With r2SCAN, we obtain for interstitial H in a-InGaZnO4 at a reduced density of 4.75 g/cm³ (sample #6 (168 atoms), Fermi level at the CBM, relative to ½H2) (remark: a learned potential made the glass; not checked against measurements; includes a lasting rearrangement of the glass) a formation energy of a hydroxyl with two nearby trapped electrons at the most stable site in charge state -1 of -0.42 eV.
With HSE06, we obtain for interstitial H in amorphous In-Ga-O with an In/Ga atomic ratio of 1/5 (sample #8 (180 atoms), Fermi level at the CBM, relative to ½H2) (remark: a learned potential made the glass; not checked against measurements) a defect formation energy at the lowest-energy site, q = +1 of -0.54 eV, a formation energy E_f at the most favorable site for charge -1, with the -1 state restricted to the hydride of 0.41 eV and a formation energy of a hydroxyl with two nearby trapped electrons at the most stable site in charge state -1 of -0.29 eV.
With HISS, we obtain for H at an interstitial site in amorphous In-Ga-Zn oxide (In:Ga:Zn = 3:2:1 at. ratio) (sample #8 (174 atoms), Fermi level at the CBM, relative to ½H2) (remark: a learned potential made the glass; not checked against measurements) a defect formation energy at the lowest-energy site, q = +1 of -0.61 eV and a formation energy E_f at the most favorable site for charge -1, with the -1 state restricted to the hydride of -0.01 eV.
Calculations on O vacancy in amorphous In–Ga–O with a cation ratio In:Ga of 1:2 (sample #8 (180 atoms), Fermi level at the CBM, relative to ½O2) with r2SCAN (remark: a learned potential made the glass; not checked against measurements; corrected for the glass's own relaxation) yield a defect formation energy at the lowest-energy site, q = +2 of 1.90 eV.